Calculated properties

amorphous InGaZnO4, In atom (bonded to 5 O; 3.93 Å from the defect) at interstitial H (charge +1; as a hydroxyl; nearest metals Ga at 2.5 Å, Zn at 2.5 Å, Zn at 2.7 Å, Ga at 2.8 Å and Ga at 3.0 Å); r2SCAN (remark: not checked against measurements; a learned potential made the glass; includes a lasting rearrangement of the glass; without the cell's charged background, about 0.2 eV higher per unit of positive charge; with the core hole its sign may differ); In 1s XPS binding energy shift (initial-state approximation) referenced to the mean of all In sites in the defect-free film: 0.38 eV; initial-state contribution to the In 1s binding energy shift, referenced to the same atom with no defect present: 0.03 eV
indium gallium oxide (amorphous, 2 In per 1 Ga), In atom (bonded to 5 O; 3.20 Å from the defect) at interstitial H (charge +1; as a hydroxyl; nearest metals In at 2.6 Å, In at 2.6 Å, In at 2.9 Å, In at 3.2 Å and Ga at 3.4 Å); r2SCAN (remark: not checked against measurements; a learned potential made the glass; without the cell's charged background, about 0.2 eV higher per unit of positive charge; with the core hole its sign may differ); In 1s XPS binding energy shift (initial-state approximation) referenced to the mean of all In sites in the defect-free film: -0.30 eV; initial-state contribution to the In 1s binding energy shift, referenced to the same atom with no defect present: 0.02 eV
In-Ga-Zn oxide (amorphous, 10:1:1 metal atomic ratio), In atom (bonded to 5 O; to 6 O without the defect; 2.30 Å from the defect) at an O vacancy (charge 0; the missing O was bonded to 4 In; nearest metals In at 1.9 Å, In at 2.1 Å, In at 2.3 Å, In at 2.3 Å and In at 3.4 Å); r2SCAN (remark: not checked against measurements; a learned potential made the glass; with the core hole its sign may differ); In 1s XPS binding energy shift (initial-state approximation) referenced to the mean of all In sites in the defect-free film: 0.26 eV; initial-state contribution to the In 1s binding energy shift, referenced to the same atom with no defect present: 0.32 eV
indium gallium oxide (amorphous, 1 In per 1 Ga), In atom (bonded to 5 O and 1 H; to 5 O without the defect; 1.80 Å from the defect) at interstitial H (charge -1; as H on metal; nearest metals Ga at 1.6 Å, In at 1.8 Å, Ga at 3.3 Å, In at 3.3 Å and In at 3.5 Å); r2SCAN (remark: not checked against measurements; a learned potential made the glass; usually not the lowest form at this charge; includes a lasting rearrangement of the glass; without the cell's charged background, about 0.2 eV higher per unit of positive charge; with the core hole its sign may differ); In 1s XPS binding energy shift (initial-state approximation) referenced to the mean of all In sites in the defect-free film: -0.37 eV; initial-state contribution to the In 1s binding energy shift, referenced to the same atom with no defect present: -0.32 eV
In-Ga-Zn oxide (amorphous, 2:1:1 metal atomic ratio), In atom (bonded to 6 O; to 5 O without the defect; 2.76 Å from the defect) at interstitial H (charge -1; as a hydroxyl; nearest metals Ga at 2.5 Å, Ga at 2.6 Å, In at 2.7 Å, In at 2.7 Å and In at 2.8 Å); r2SCAN (remark: not checked against measurements; a learned potential made the glass; metals trap two of the electrons, and in HSE06 such forms are almost never as stable as charge +1; includes a lasting rearrangement of the glass; without the cell's charged background, about 0.2 eV higher per unit of positive charge; with the core hole its sign may differ); In 1s XPS binding energy shift (initial-state approximation) referenced to the mean of all In sites in the defect-free film: -0.23 eV; initial-state contribution to the In 1s binding energy shift, referenced to the same atom with no defect present: -0.27 eV